First-principles data

A Ga atom (bonded to 4 O; 2.53 Å from the defect) at interstitial H (charge +1; as a hydroxyl; nearest metals Zn at 2.5 Å, Ga at 2.5 Å, Zn at 2.5 Å, Zn at 2.6 Å and Zn at 2.7 Å) in non-crystalline Ga-Zn oxide of metal composition Ga:Zn = 1:5 was studied in r2SCAN (remark: not checked against measurements; a learned potential made the glass; without the cell's charged background, about 0.2 eV higher per unit of positive charge; with the core hole its sign may differ), where its initial-state gallium 1s core-electron binding energy minus its mean value in the film without defects equals 0.12 eV and its initial-state Ga 1s core-level shift (CLS) from the same atom's binding energy in the pristine structure equals 0.11 eV. A Ga atom (bonded to 5 O; 3.71 Å from the defect) at interstitial H (charge -1; as H on metal; nearest metals Ga at 1.6 Å, Ga at 1.8 Å, Ga at 2.8 Å, Ga at 2.8 Å and Ga at 3.0 Å) in Ga2O3 in the amorphous phase was studied in r2SCAN (remark: not checked against measurements; a learned potential made the glass; usually not the lowest form at this charge; includes a lasting rearrangement of the glass; without the cell's charged background, about 0.2 eV higher per unit of positive charge; with the core hole its sign may differ), where its initial-state gallium 1s core-electron binding energy minus its mean value in the film without defects equals -0.07 eV and its initial-state Ga 1s core-level shift (CLS) from the same atom's binding energy in the pristine structure equals 0.03 eV. A Ga atom (bonded to 4 O; 3.27 Å from the defect) at interstitial H (charge -1; as H on metal; nearest metals Ga at 1.6 Å, Ga at 2.7 Å, Zn at 3.0 Å, Zn at 3.0 Å and Ga at 3.1 Å) in non-crystalline Ga-Zn oxide of metal composition Ga:Zn = 2:1 was studied in r2SCAN (remark: not checked against measurements; a learned potential made the glass; usually not the lowest form at this charge; without the cell's charged background, about 0.2 eV higher per unit of positive charge; with the core hole its sign may differ), where its initial-state gallium 1s core-electron binding energy minus its mean value in the film without defects equals -0.46 eV and its initial-state Ga 1s core-level shift (CLS) from the same atom's binding energy in the pristine structure equals -0.10 eV. A Ga atom (bonded to 5 O; to 4 O without the defect; 3.82 Å from the defect) at interstitial H (charge -1; as a hydroxyl; nearest metals Zn at 2.6 Å, Ga at 2.6 Å, Zn at 2.7 Å, Zn at 2.8 Å and Ga at 2.9 Å) in non-crystalline Ga-Zn oxide of metal composition Ga:Zn = 1:1 was studied in r2SCAN (remark: not checked against measurements; a learned potential made the glass; metals trap two of the electrons; without the cell's charged background, about 0.2 eV higher per unit of positive charge; with the core hole its sign may differ), where its initial-state gallium 1s core-electron binding energy minus its mean value in the film without defects equals 0.05 eV and its initial-state Ga 1s core-level shift (CLS) from the same atom's binding energy in the pristine structure equals -0.04 eV. Within r2SCAN, a Ga atom (bonded to 4 O; 3.90 Å from the defect) at an O vacancy holding one H (charge +1; as H on metal; the missing O was bonded to 1 In and 2 Ga; nearest metals Ga at 1.6 Å, In at 2.1 Å, Ga at 2.1 Å, In at 3.5 Å and Ga at 3.7 Å) in amorphous In-Ga oxide (In:Ga = 1:1) (remark: not checked against measurements; a learned potential made the glass; without the cell's charged background, about 0.2 eV higher per unit of positive charge; with the core hole its sign may differ) is found to have an initial-state gallium 1s core-electron binding energy minus its mean value in the film without defects of 0.24 eV and an initial-state Ga 1s core-level shift (CLS) from the same atom's binding energy in the pristine structure of 0.00 eV. A Ga atom (bonded to 4 O; to 5 O without the defect; 2.31 Å from the defect) at an O vacancy with two H 4.2 and 7.2 Å away (charge +2; as one H on metal and a hydroxyl; the missing O was bonded to 3 Ga; the metals nearest to the vacant site are Ga at 1.9 Å, Ga at 2.2 Å, Ga at 2.3 Å, Ga at 3.0 Å and Ga at 3.0 Å) in non-crystalline In-Ga oxide of metal composition In:Ga = 1:5 was studied in r2SCAN (remark: not checked against measurements; a learned potential made the glass; without the cell's charged background, about 0.2 eV higher per unit of positive charge; with the core hole its sign may differ), where its initial-state gallium 1s core-electron binding energy minus its mean value in the film without defects equals 0.39 eV and its initial-state Ga 1s core-level shift (CLS) from the same atom's binding energy in the pristine structure equals 0.46 eV. Within r2SCAN, a Ga atom (bonded to 5 O; 2.44 Å from the defect) at interstitial H (charge -1; as a hydroxyl; nearest metals Ga at 2.4 Å, In at 2.8 Å, Zn at 2.9 Å, Zn at 3.0 Å and Ga at 3.6 Å) in amorphous indium gallium zinc oxide with an atomic ratio of In:Ga:Zn = 3:2:1 (remark: not checked against measurements; a learned potential made the glass; it may ionize in a larger cell; metals trap two of the electrons, and in HSE06 such forms are almost never as stable as charge +1; includes a lasting rearrangement of the glass; without the cell's charged background, about 0.2 eV higher per unit of positive charge; with the core hole its sign may differ) is found to have an initial-state gallium 1s core-electron binding energy minus its mean value in the film without defects of 0.49 eV and an initial-state Ga 1s core-level shift (CLS) from the same atom's binding energy in the pristine structure of 0.38 eV. A Ga atom (with a share of the trapped electrons; neighbours O at 1.85, 1.88 and 1.95 Å; nearest metal Zn at 2.50 Å; 1.69 Å from the defect) at an O vacancy with one H 2.2 Å away (charge -1; as H on metal; the missing O was bonded to 1 Ga and 2 Zn; the metals nearest to the vacant site are Zn at 1.6 Å, Ga at 1.7 Å, Zn at 1.7 Å, Zn at 2.7 Å and Zn at 3.3 Å) in InGaZnO4 in the amorphous phase was studied in r2SCAN (remark: not checked against measurements; a learned potential made the glass; it may ionize in a larger cell; metals trap two of the electrons, and in HSE06 such forms are almost never as stable as charge +1; without the cell's charged background, about 0.2 eV higher per unit of positive charge; with the core hole its sign may differ), where its initial-state gallium 1s core-electron binding energy minus its mean value in the film without defects equals -0.35 eV and its initial-state Ga 1s core-level shift (CLS) from the same atom's binding energy in the pristine structure equals -0.21 eV. Within r2SCAN, a Ga atom (bonded to 4 O; 3.62 Å from the defect) at an O vacancy holding two H (charge 0; as two H on metals; the missing O was bonded to 2 Ga; nearest metals Ga at 1.7 Å, Ga at 1.9 Å, Ga at 2.6 Å, In at 3.4 Å and In at 3.5 Å) in non-crystalline In-Ga oxide of metal composition In:Ga = 1:2 (remark: not checked against measurements; a learned potential made the glass; includes a lasting rearrangement of the glass; with the core hole its sign may differ) is found to have an initial-state gallium 1s core-electron binding energy minus its mean value in the film without defects of 0.46 eV and an initial-state Ga 1s core-level shift (CLS) from the same atom's binding energy in the pristine structure of 0.11 eV. A Ga atom (bonded to 4 O; 3.16 Å from the defect) at an O vacancy holding one H (charge +1; as H on metal; the missing O was bonded to 2 Ga and 1 Zn; nearest metals Ga at 1.6 Å, Zn at 2.3 Å, Ga at 2.8 Å, Ga at 2.8 Å and Ga at 3.2 Å) in non-crystalline Ga-Zn oxide of metal composition Ga:Zn = 5:1 was studied in r2SCAN (remark: not checked against measurements; a learned potential made the glass; without the cell's charged background, about 0.2 eV higher per unit of positive charge; with the core hole its sign may differ), where its initial-state gallium 1s core-electron binding energy minus its mean value in the film without defects equals 0.10 eV and its initial-state Ga 1s core-level shift (CLS) from the same atom's binding energy in the pristine structure equals -0.01 eV. A Ga atom (neighbours O at 1.85, 1.86 and 1.87 Å; H at 1.62 Å; nearest metal Ga at 3.05 Å; 1.62 Å from the defect) at an O vacancy holding one H (charge +1; as H on metal; the missing O was bonded to 2 In and 2 Ga; nearest metals Ga at 1.9 Å, Ga at 2.2 Å, In at 2.4 Å, In at 2.4 Å and Zn at 3.5 Å) in amorphous indium gallium zinc oxide with an atomic ratio of In:Ga:Zn = 2:3:1 was studied in r2SCAN (remark: not checked against measurements; a learned potential made the glass; without the cell's charged background, about 0.2 eV higher per unit of positive charge; with the core hole its sign may differ), where its initial-state gallium 1s core-electron binding energy minus its mean value in the film without defects equals 0.83 eV and its initial-state Ga 1s core-level shift (CLS) from the same atom's binding energy in the pristine structure equals 0.29 eV. A Ga atom (bonded to 4 O; 3.05 Å from the defect) at an O vacancy holding one H (charge +1; as H on metal; the missing O was bonded to 1 In and 2 Zn; nearest metals Zn at 1.9 Å, In at 1.9 Å, Zn at 1.9 Å, Ga at 3.5 Å and Ga at 3.7 Å) in amorphous indium gallium zinc oxide with an atomic ratio of In:Ga:Zn = 1:2:1 was studied in r2SCAN (remark: not checked against measurements; a learned potential made the glass; includes a lasting rearrangement of the glass; without the cell's charged background, about 0.2 eV higher per unit of positive charge; with the core hole its sign may differ), where its initial-state gallium 1s core-electron binding energy minus its mean value in the film without defects equals 0.52 eV and its initial-state Ga 1s core-level shift (CLS) from the same atom's binding energy in the pristine structure equals 0.03 eV.